DFT results

* Zr2Nb2C3 [#12]: PBEsol average volume per atom 13 Å³ per atom
* Ag [Fm-3m], (311) surface, 12.2 Å film: HISS electronic DOS in a window of about ±0.2 eV centered on the Fermi energy 0.209 states/eV per atom
* Pd5Zn2Al(100) slab [#139], 6.0-Å-thick slab: HSE06 (remark: doubtful) electronic DOS in a window of about ±0.2 eV centered on the Fermi energy 0.266 states/eV per atom
* PrCrO4 [I41/amd], (100) surface, 10.8 Å film: PBEsol avg. NN distance r_NN 1.799 Å, film thickness (nucleus to nucleus) 9.729 Å, smallest interatomic separation 1.652 Å